DFT results

Calculations on CdZnSSe in R3m (-0.5% (0001) biaxial strain) with PET-OMat-S (machine-learned potential) yield a min. optical phonon freq. at Γ (imag. as negative) of 47.91 cm-1.

Calculations on Mg2ZnO3 in P-3m1 (-0.5% uniaxial strain along [0001]) with r2SCAN yield a min. optical phonon freq. at Γ (imag. as negative) of 144.4 cm-1, an orientationally averaged electronic relative permittivity ε_r,∞ of 3.453, a zero-frequency electronic refractive index (directional average) of 1.858 and a n_e − n_o of -0.022.

With PBE, we obtain for hcp Fe in P63/mmc (+2.25% biaxial strain in the (10-10) plane) (remark: doubtful) a min. optical phonon freq. at Γ (imag. as negative) of 216.9 cm-1.

Calculations on Pb2HfTiO6 in P4mm (initial symmetry: Cm (No. 8)) with PBE yield a min. optical phonon freq. at Γ (imag. as negative) of 42.68 cm-1 and an orientationally averaged electronic relative permittivity ε_r,∞ of 6.268.